Simulation summary

| formula | space group | functional | result |
|---|---|---|---|
| trigonal NbWSSe3 | P3m1, trigonal | r²SCAN | density of states N(E) averaged over approximately E_F ± 0.4 eV 0.395 states/eV per atom |
| hexagonal ZrMoN2 | P-6m2, hexagonal | PBEsol | density of states N(E) averaged over approximately E_F ± 0.2 eV 0.528 states/eV per atom; Fermi-surface average of v_F 2.589 10⁵ m/s |